Calculations on R-3m Tl2O(0001) on C2/m As2Te3(001) with r2SCAN+rVV10 with HSE06 band edges yield a valence band offset ΔE_v (positive if lower in As2Te3) of -0.47 eV and a conduction band offset ΔE_c (positive if lower in As2Te3) of -0.18 eV.
With HSE, we obtain for Sc in place of Co at the interface of CoSi2(001) on Si(001), with half a plane of Co (1.69×10¹⁴ per cm²) (remark: another sort of site lies lower; a lone dopant may differ; an idealized interface; the same calculation in r2SCAN failed its lab check) an electron Schottky barrier height of 0.29 eV and a barrier height for hole injection from the contact of 0.87 eV.
With r2SCAN with HSE06 band edges, we obtain for Ti in contact with Ge(110) an n-type Schottky barrier height of 0.53 eV and a p-type Schottky barrier height of 0.13 eV. Experimentally, Ti on Ge has a Schottky barrier for electrons of 0.56 eV (n-type).
Calculations on Fd-3m ScNi2(111) on P42/mnm TaO2(100) with r2SCAN+rVV10 yield a work of separation (WoS) of 2.78 J/m^2, a shortest interatomic distance across the interface of 2.02 Å and a Φ(ScNi2) − Φ(TaO2) of -0.78 eV.
With r2SCAN+rVV10, we obtain for Fd-3m ZrW2(110) grown on Pm-3m RbHgF3(110) a shortest interatomic distance across the interface of 2.16 Å and an interfacial dipole shift of -1.09 eV.
With r2SCAN with HSE06 band edges, we obtain for Mo5Si3 in contact with Si(111), with Ca segregated at the interface (remark: this method failed its lab check) an n-type Schottky barrier height of 0.27 eV and a p-type Schottky barrier height of 0.85 eV.
Calculations on R-3 ScCl3(0001) grown on P-3m1 Ge2Sb2Te5(0001) with r2SCAN+rVV10 yield a work of separation (WoS) of 0.18 J/m^2, a shortest interatomic distance across the interface of 3.64 Å and an interfacial dipole shift of 0.01 eV.
With r2SCAN+rVV10 with HSE06 band edges, we obtain for a Fm-3m SrS(100)/I-42d CdSnP2(100) junction a valence band offset ΔE_v (positive if lower in CdSnP2) of 0.26 eV and a conduction band offset ΔE_c (positive if lower in CdSnP2) of 2.48 eV.
Calculations on the crystalline Au3W–a-Al2O3 interface, interfacial oxygen 2 nm⁻² with r2SCAN with HSE06 band edges (remark: a learned potential made the glass; doubtful) yield a p-type Schottky barrier height of 3.195 eV.
Calculations on the interface between NiAl(110) and polar orthorhombic hafnia-structured HfO2(210) with r2SCAN+rVV10 (remark: this method failed a lab check: a work of adhesion's change between two substrates) yield an interfacial cleavage energy of 1.20 J/m^2, a work of adhesion (capped at twice the metal surface energy) of 1.20 J/m^2 and a wetting angle of 114 °.
Calculations on the largely disordered W3La–a-HfO2 interface, interfacial oxygen 2 nm⁻² with r2SCAN with HSE06 band edges (remark: a learned potential made the glass; doubtful) yield a p-type Schottky barrier height of 4.425 eV.
Calculations on Sc3Si5(11-20)/Si(001) contact with In dopant atoms on interfacial Si sites (1.12×10¹⁴ per cm²) with HSE (remark: the reference site may not be converged; an idealized interface; the same calculation in r2SCAN failed its lab check) yield an interface segregation energy E_seg with respect to bulk Si of -1.14 eV, an energy to transfer the dopant from the Sc3Si5 interior to the interface of 0.11 eV and a partition energy in Sc3Si5 relative to Si of -1.25 eV.
With r²SCAN, we obtain for the IrW–a-HfO2 interface (remark: a learned potential made the glass; this method failed a lab check: effective work function on HfO₂) an effective work function of the metal on the dielectric of 4.249 eV.
With r2SCAN+rVV10 with dielectric-dependent hybrid r2SCAN band edges, we obtain for P-4m2 AlInP2(100) [zincblende (110)] on P-4m2 InGaP2(100) [zincblende (110)] (remark: not checked against measurements) a valence band offset ΔE_v (positive if lower in InGaP2) of -0.31 eV and a conduction band offset ΔE_c (positive if lower in InGaP2) of 0.17 eV.
Calculations on P42/mcm AgTaF6(110) on Pm-3m PbTiO3(110) with r2SCAN+rVV10 yield a work of separation (WoS) of 0.99 J/m^2, a shortest interatomic distance across the interface of 1.86 Å and an interfacial dipole shift of 1.90 eV.
With r²SCAN, we obtain for Mo(110)/4H-SiC(0001) interface with S on the C site (1.22×10¹⁴ per cm²) (remark: the reference site may not be converged; a lone dopant may differ; an idealized interface; this method failed its lab check on Si and Ge) an E_interface − E_bulk(4H-SiC) of the dopant of -3.93 eV.